Simulation summary

Crystal  Case  Functional  Remark  Result
methyl-functionalized amorphous SiO2 (model of SiOCH) with 2.8 Si-CH3/nm² and 1.4 OH/nm²  reaction O-H* + Ru(EtCp)2 → O-Ru(EtCp)* + EtCpH (Ru(EtCp)2 = bis(ethylcyclopentadienyl)ruthenium) at a full inhibitor layer of HCOOH (bound by HCOOH + OH* → CHO2* + H2O; 1.4 per nm²), less one molecule per cell,, lateral cell area: 1.45 nm²  ωB97M-V//r2SCAN+rVV10  not checked against measurements; one patch of a glass that a learned potential made; the slab may have a lower form  ETS − E(separated reactants) 2.09 eV; activation energy Ea referenced to the adsorbed state 2.83 eV; transition-state energy difference between the inhibited and uninhibited surfaces (inhibited − uninhibited, each at its best site) 0.65 eV; reaction energy from the separated reactants to the adsorbed products 1.25 eV; E(separated products) − E(separated reactants) 2.53 eV
amorphous Si3N4 with surface densities of 4.3 NH2 and 4.3 NH per nm²  reaction N-H* + Hf(NMe2)4 → N-Hf(NMe2)3* + HNMe2 (Hf(NMe2)4 = tetrakis(dimethylamido)hafnium) at a full inhibitor layer of butanal (bound by butanal → C4H8O*; 0.9 per nm²), lateral cell area: 1.16 nm²  HSE06-D3(BJ)//r2SCAN+rVV10  not checked against measurements; its edge-sharing tetrahedra may be unusually reactive; one patch of a glass that a learned potential made; the slab has a lower form  ETS − E(separated reactants) -0.92 eV; activation energy Ea referenced to the adsorbed state 0.29 eV; transition-state energy difference between the inhibited and uninhibited surfaces (inhibited − uninhibited, each at its best site) 0.01 eV; reaction energy from the separated reactants to the adsorbed products -1.05 eV; E(separated products) − E(separated reactants) -1.20 eV
clean (0001) facet of Ru  reaction RuCp2 → C10H9Ru* + H* (by C-H scission; RuCp2 = bis(cyclopentadienyl)ruthenium), lateral cell area: 1.01 nm²  optB88-vdW//r2SCAN+rVV10  r2SCAN+rVV10 missed its lab check on barriers; a higher saddle may lie on the way  ETS − E(separated reactants) -1.56 eV
clean (110) facet of W  reaction C3H9Si* + H2O → C3H10Si + OH* at a full inhibitor layer of chlorotrimethylsilane (bound by SiMe3Cl → SiC3H9* + Cl*; 2.0 per nm²), lateral cell area: 1.48 nm²  RPBE//r2SCAN+rVV10  r2SCAN+rVV10 missed its lab check on layers' densities and losses; the products lie above the transition state  ETS − E(separated reactants) 0.52 eV